DFT results

We ran r2SCAN meta-GGA on KHSiO₃ [Cmce, orthorhombic] and found that its heat of formation is -2.3 eV/atom.
When CsSn₂Br₅ [I4/mcm, tetragonal] is calculated with r2SCAN+rVV10, the heat of formation is -1.2 eV/atom.
When BiAu₃O₆ [C2/m, monoclinic] is calculated with r2SCAN meta-GGA, the heat of formation is -0.5 eV/atom.
We ran r2SCAN+U on MnTiO4 [P21/c] and found that its heat of formation is -2.5 eV/atom.
We ran r2SCAN+U on CoMn2O4 [I41/amd] and found that its heat of formation is -1.8 eV/atom.
When Zn2GeSiN4 [P21] is calculated with r2SCAN meta-GGA, the heat of formation is -0.6 eV/atom.
When SiP2O7 [P63/m] is calculated with r2SCAN meta-GGA, the heat of formation is -2.5 eV/atom.
We ran r2SCAN meta-GGA on melilite-type Ho₂Be₂SiO₇ and found that its heat of formation is -3.5 eV/atom.
We ran r2SCAN meta-GGA on Ba₃Ga₂O₆ [I4/mmm, tetragonal] and found that its heat of formation is -2.5 eV/atom.
When Pb₃Mg₃(TeO₆)(PO₄)₂ [P321, trigonal] is calculated with r2SCAN meta-GGA, the heat of formation is -2.2 eV/atom.
When β-TeO₂ is calculated with r2SCAN+rVV10, the heat of formation is -1.1 eV/atom. Measurements on it find a formation enthalpy of -323 kJ/mol (orthorhombic).
When SrBe₃O₄ [P6̄2c, hexagonal] is calculated with r2SCAN meta-GGA, the heat of formation is -3.0 eV/atom.
We ran r2SCAN meta-GGA on TiRu₇O₁₆ [Immm, orthorhombic] and found that its heat of formation is -1.4 eV/atom.
When TlScS₂ [P6₃/mmc, hexagonal] is calculated with r2SCAN meta-GGA, the heat of formation is -1.6 eV/atom.
We ran r2SCAN+rVV10 on Ba2BiFeS5 [Pnma] and found that its heat of formation is -1.5 eV/atom.
When Ce₃(BO₃)₂Cl₃ [P6₃/m, hexagonal] is calculated with r2SCAN+U, the heat of formation is -3.2 eV/atom.
We ran r2SCAN meta-GGA on CaAg2O4 [I41/a] and found that its heat of formation is -1.1 eV/atom.
We ran r2SCAN+U on Sr₄MnTaO₈ [Cmmm, orthorhombic] and found that its heat of formation is -3.1 eV/atom.
When Ca(PF₆)F [P1̄, triclinic] is calculated with r2SCAN meta-GGA, the heat of formation is -3.3 eV/atom.
When AgTeO₂(NO₃) [Pbcn, orthorhombic] is calculated with r2SCAN meta-GGA, the heat of formation is -0.6 eV/atom.
We ran r2SCAN meta-GGA on Cu₂ZnSiSeS₃ [Cm, monoclinic] and found that its heat of formation is -0.6 eV/atom.
We ran r2SCAN meta-GGA on SrRuF₆ [P1̄, triclinic] and found that its heat of formation is -2.9 eV/atom.
We ran r2SCAN meta-GGA on Cu2SiSe3 [Cmc21] and found that its heat of formation is -0.3 eV/atom.
We ran r2SCAN+rVV10 on Ba₂P₇Br [P2₁/m, monoclinic] and found that its heat of formation is -0.9 eV/atom.